Computed values

| formula | symmetry | theory | remark | result |
|---|---|---|---|---|
| Pb2ZnTe3 | P-3m1 | vdW-DF-cx | doubtful | density of states N(E) averaged over approximately EF ± 0.2 eV 0.050 states/eV per atom |
| CSi2 | I4/mmm | PET-OMat-S (machine-learned potential) | - | V/N 16.7 Å³ per atom |